Migration of the molybdenum interstitial in hexagonal boron nitride (space group P6<sub>3</sub>/mmc) (doubly positive, unpaired electrons: 2) was studied in DFT-HSE06, where its E<sub>m</sub> in the (0 0 1) plane equals 1.81 eV.
Within DFT-HSE06, H migration by the interstitial mechanism in GeO2 (α-quartz, charge +1) (remark: this method missed its lab check) is found to have a three-dimensional diffusion barrier of 0.31 eV.
Within DFT-HSE06, S migration by the vacancy mechanism in Si (diamond-cubic, on Si's site, paired with a vacancy of Si, charge 0) (remark: By r2SCAN's final energies the form with 2 unpaired electrons is 0.03 eV lower, but its own barrier failed a test; By HSE06's final energies the form with 2 unpaired electrons is 0.12 eV lower, but its own barrier failed a test; this method missed its lab check) is found to have a three-dimensional diffusion barrier of 2.03 eV.
Migration of the Ga<sub>Si</sub>–Vac<sub>Si</sub> pair in 3C-silicon carbide (doubly negative, unpaired electrons: 3) was studied in DFT-r2SCAN (remark: The lowest form has the vacancy as far from the guest as the definition allows, so they may repel, and be kept together only by the definition; If the spin changes on the way, to 1 unpaired electrons, the barrier in r2SCAN could be as low as 3.69 eV; If the spin changes on the way, to 1 unpaired electrons, the barrier in HSE06 could be as low as 3.60 eV; this method missed its lab check), where its three-dimensional diffusion barrier equals 3.84 eV.
Within DFT-HSE06, migration of the La<sub>Hf</sub>–Vac<sub>Hf</sub> pair in polar orthorhombic hafnia (space group Pca2<sub>1</sub>) (net charge -5) (remark: The r2SCAN search in 96 sites also met a path whose top is at only about 2.7 eV) is found to have an E<sub>m</sub> in the (0 1 0) plane of 3.18 eV and a peak energy of the highest guest-atom jump of 3.00 eV.
Migration of the indium interstitial in AlN (aluminum nitride) (triply positive) was studied in DFT-HSE06 (remark: r2SCAN's barrier changed by +0.38 eV from the smaller supercell to the larger, so it may not be converged in the cell's size; In r2SCAN a form with the displaced host atom further from the guest, or the host further rearranged, lies up to 0.3 eV below the lowest compact form), where its E<sub>m</sub> in the (0 0 1) plane equals 1.95 eV.
Within DFT-r2SCAN, F migration by the interstitial mechanism in AlAs (zinc-blende, charge -1) (remark: not checked against measurements) is found to have a three-dimensional diffusion barrier of 1.40 eV.